Simulation summary

| Compound | Symmetry | Theory | Remark | Formation energy [eV per atom] |
|---|---|---|---|---|
| Zr2NbRu3Si3 | Amm2 | PBEsol | - | -0.9 |
| LuTeF | #166 | SevenNet-l3i5 (machine-learned potential) | - | -2.5 |
| AsGaSe₂Te | #160 | vdW-DF-C09 | doubtful: it includes the strain energy of another functional's geometry | -0.2 |
| Cs2NaAlH6 | Fm-3m | PBE | - | -0.2 |
| LuSi₂NbO₈ | #119 | PBE | - | -2.9 |
| Ni₇Sn₄ | #187 | PET-OMat-S (machine-learned potential) | - | -0.2 |
| alpha-Ti₃C₂Si | - | SevenNet-l3i5 (machine-learned potential) | - | -0.9 |
| Ba₂HfCrO₆ | #139 | PBE+U | - | -3.2 |
| Cd₄SSe₂Te | #6 | PBEsol | - | -0.5 |
| Au₂In | #194 | PBEsol | - | -0.1 |
| Ti₂P₄Te | #187 | PET-MAD-S 1.6 (machine-learned potential) | - | 0.0 |
| CoZnGeO4 | Pnma | PBE+U | - | -1.8 |